Calculated properties

Experimentally, Ga2O3 (C2/m) has a refractive index of 1.88 (single crystal, at 980 nm, higher of two values). We ran r2SCAN with independent particles and HSE06's gap, at long wavelengths on β-Ga2O3 in C2/m and found that its long-wavelength birefringence in the independent-particle approximation is 0.025 and its long-wavelength refractive index (IPA) is 1.86.
When tetragonal CdMgGe2P4 in No. 82 is calculated with DFT (r2SCAN), the κ_lat along the a axis at 300 K from the phonon Boltzmann equation in r2SCAN is 13.88 W/(m·K), the lattice thermal cond. κ_latt ∥ b (T = 300 K, r2SCAN, Boltzmann eq.) is 13.88 W/(m·K), the phonon thermal conductivity along the c axis at 300 K from r2SCAN Boltzmann transport calculations is 13.05 W/(m·K), the κ-weighted median phonon MFP (r2SCAN, BTE, 300 K) is 292.4 nm, the direction-averaged phonon thermal conductivity of the isotopically pure crystal at 300 K from the Boltzmann transport equation with r2SCAN is 14.25 W/(m·K) and the 4ph scattering rate Γ_4ph normalised by the total rate for heat-carrying modes at 300 K (BTE with r2SCAN force constants) is 8.6 %.
In the lab, Cu2O (Pn-3m) shows a formation enthalpy of -170 kJ/mol (298 K). When Cu2O in Pn-3m is calculated with r2SCAN+rVV10, the E_f is -0.49 eV atom⁻¹.
When tetragonal SnBeAg2Se4 in No. 82 is calculated with hybrid DFT (HSE06), the computed energy band gap is 1.43 eV.